Q: What does r2SCAN+rVV10 give for AuTeSe (P2/c)?
A: The mean Bader basin volume (Au) is 22.4 Å³, the mean Bader basin volume (Te) is 27.7 Å³ and the mean Bader basin volume (Se) is 24.2 Å³.

Task: estimate the DFT-r2SCAN result for Tl2ZrW3O12 (R-3m).
Answer: field gradient Vzz (Tl) 1.39 ×10²¹ V/m², field gradient's asymmetry (Tl) 0.00, field gradient Vzz (Zr) -1.29 ×10²¹ V/m², field gradient's asymmetry (Zr) 0.00, quadrupole coupling size (Zr) 5.51 MHz and highest NQR line (Zr) 1.65 MHz

Task: estimate the r2SCAN+rVV10 result for LaSbOTe2 (P4/nmm).
Answer: mean Bader basin volume (La) 20.3 Å³, mean Bader basin volume (Sb) 26.1 Å³, mean Bader basin volume (O) 13.7 Å³ and mean Bader basin volume (Te) 39.8 Å³

Q: What does DFT-r2SCAN give for MgRh4Ge6 (I-42m)?
A: The field gradient Vzz (Mg) is 1.80 ×10²¹ V/m², the field gradient's asymmetry (Mg) is 0.00, the quadrupole coupling size (Mg) is 8.65 MHz, the highest NQR line (Mg) is 2.59 MHz, the field gradient Vzz (Rh) is 3.47 ×10²¹ V/m² and the field gradient's asymmetry (Rh) is 0.98.

Q: What does r2SCAN+SOC give for Mg3TeO6 (R3)?
A: The r2SCAN gap with the coupling is 3.94 eV.

Q: What does DFT-r2SCAN give for MgIn2Sn3 (Cmmm)?
A: The volume is 26.6 Å³/atom.

Q: What does DFT-r2SCAN give for CaPb2PuO6 (P21/c)?
A: The energy of formation is -2.26 eV/atom.

Q: What does r2SCAN+rVV10 shifted to the HSE06 gap give for Li3Tl3MgCl8 (R-3m)?
A: The refractive index at 589 nm (across c) is 1.95 and the refractive index at 589 nm (along c) is 2.05.

Q: What does DFT-r2SCAN give for Ag5GaSn (C2/c)?
A: The computed band gap is 0.00 eV.

Task: estimate the DFT-r2SCAN result for La6ScZn5 (Cmmm).
Answer: interband ε2 (0.5 eV) 90, interband ε2 (0.75 eV) 50, interband ε2 (1 eV) 40, interband ε2 (1.25 eV) 36, interband ε2 (1.5 eV) 31 and interband ε2 (2 eV) 19

Q: What does DFT-HSE06 give for KFeMo2O8 (C2/c)?
A: The computed band gap is 3.89 eV.

Q: What does DFT-r2SCAN give for Pd2CuAu (P4/mmm)?
A: The plasma frequency is 6.38 eV, the rms Fermi velocity is 7.02 ×10⁵ m/s, the resistivity times mean free path is 9.48 ×10⁻¹⁶ Ω m², the lowest plasma frequency is 5.84 eV, the highest plasma frequency is 6.63 eV and the resistivity times mean free path along best axis is 8.33 ×10⁻¹⁶ Ω m².

Q: What does DFT-r2SCAN give for DyBi2O4I (P4/mmm)?
A: The electron density of states mass is 0.25 m_e, the effective density of conduction states at 300 K is 3.2e+18 per cm³, the distance to the next conduction band is 1.72 eV, the hole mass is 0.76 m_e, the hole density of states mass is 3.3 m_e and the effective density of valence states at 300 K is 1.5e+20 per cm³.

Q: What does r2SCAN+U give for Nb4VO12 (P1)?
A: The mean electron mass is 4.90 m_e.

Task: estimate the DFT-r2SCAN result for SrScO(AsO4) (C2/c).
Answer: elastic constant (C44) 23.3 GPa, elastic constant (C55) 59.5 GPa, elastic constant (C66) 37.7 GPa, elastic constant (C15) 28.4 GPa, elastic constant (C25) -0.4 GPa and elastic constant (C35) -21.6 GPa

Task: estimate the DFT-r2SCAN result for Y3Mg7Pt4 (C2/m).
Answer: volume 20.8 Å³/atom

Q: What does DFT-r2SCAN give for YMg2Sn (P4/mmm)?
A: The field gradient Vzz (Sn) is 16.4 ×10²¹ V/m² and the field gradient's asymmetry (Sn) is 0.00.

Q: What does r2SCAN+U give for Na2MnTiF8 (Cmmm)?
A: The quadrupole coupling size (Mn) is 102 MHz, the highest NQR line (Mn) is 29.7 MHz, the field gradient Vzz (Ti) is 2.82 ×10²¹ V/m², the field gradient's asymmetry (Ti) is 0.50, the quadrupole coupling size (Ti) is 16.9 MHz and the highest NQR line (Ti) is 3.52 MHz.

Task: estimate the DFT-r2SCAN result for TiVSb (I4/mmm) (remark: With all its spins parallel, the crystal lies 14 meV per spin above this order in r2SCAN, which is far less than in the model. So its spins don't follow the model, and none of these values can be relied on).
Answer: mean spins within spheres (V) 1.00 μB

Task: estimate the DFT-r2SCAN result for LaCoRhGe2 (I-4m2).
Answer: energy of formation -0.74 eV/atom

Task: estimate the r2SCAN+U result for AgCuPtF6 (P42nm).
Answer: volume 14.1 Å³/atom

Task: estimate the DFT-r2SCAN result for CaCoPdGe2 (I-4m2).
Answer: bulk modulus 93 GPa

Q: What does DFT-r2SCAN give for Y4ZnInAl2 (R-3m)?
A: The volume is 24.1 Å³/atom.

Task: estimate the r2SCAN+rVV10 result for La6NiBi2 (P-62m).
Answer: nearest neighbours (La–Ni) 2.94 Å and nearest neighbours (La–Bi) 3.40 Å

Q: What does DFT-r2SCAN give for PdPt2Cu (R-3m)?
A: The quadrupole coupling size (Cu) is 11.7 MHz and the highest NQR line (Cu) is 5.85 MHz.

Task: estimate the r2SCAN+SOC result for Cu4TiTe4 (I-42m).
Answer: valence split off energy 0.16 eV, valence spin splitting 150 meV, valence spin splitting coefficient α 1.3 eV Å and conduction spin splitting 12 meV

Task: estimate the r2SCAN+rVV10 result for Rb3Ag2CeCl9 (P-3m1).
Answer: mean Bader basin volume (Rb) 30.8 Å³, mean Bader basin volume (Ag) 17.6 Å³, mean Bader basin volume (Ce) 17.7 Å³ and mean Bader basin volume (Cl) 32.7 Å³

Task: estimate the DFT-r2SCAN result for YSc2Ag4Si4 (Immm).
Answer: colour CIELAB (L*) 77, colour CIELAB (a*) -2, colour CIELAB (b*) 3 and colour CIELAB (C*) 3

Task: estimate the DFT-HSE06 result for ScInO (R-3m).
Answer: computed band gap with spin-orbit coupling 0.00 eV

Q: What does DFT-r2SCAN give for La8Ge5Te (I-4)?
A: The plasma frequency is 1.52 eV, the rms Fermi velocity is 1.83 ×10⁵ m/s, the resistivity times mean free path is 42.9 ×10⁻¹⁶ Ω m², the lowest plasma frequency is 1.38 eV, the highest plasma frequency is 1.77 eV and the resistivity times mean free path along best axis is 33.1 ×10⁻¹⁶ Ω m².

Task: estimate the r2SCAN+U result for Fe2Ti3W(PO4)6 (P1).
Answer: electron density of states mass 8.9 m_e, effective density of conduction states at 300 K 6.6e+20 per cm³, distance to the next conduction band of its spin 0.06 eV, distance to the conduction bottom of the other spin 0.13 eV, hole density of states mass 11 m_e and effective density of valence states at 300 K 9.1e+20 per cm³

Q: What does r2SCAN shifted to the HSE06 gap give for KBi3O4I2 (Amm2)?
A: The refractive index at 589 nm (along a) is 2.53, the refractive index at 589 nm (along b) is 2.55 and the refractive index at 589 nm (along c) is 2.35.